Calculated properties

1. monoclinic Li2BeGeO4 (Pc, monoclinic): an optimally tuned hybrid (PBE-based) tuned short-range exact-exchange mixing parameter 33.4 %, spread of the Wannier function used for tuning 0.88 Å²
2. orthorhombic K2LiSb (Cmcm, orthorhombic): an optimally tuned hybrid (PBE-based) tuned short-range exact-exchange mixing parameter 42.5 %, spread of the Wannier function used for tuning 4.14 Å²
3. SnO2 (Imm2): an optimally tuned hybrid (PBE-based) tuned short-range exact-exchange mixing parameter 25.4 %, spread of the Wannier function used for tuning 0.86 Å²
4. orthorhombic Rb2O2 (Immm, orthorhombic): an optimally tuned hybrid (PBE-based) tuned short-range exact-exchange mixing parameter 35.9 %, spread of the Wannier function used for tuning 1.86 Å²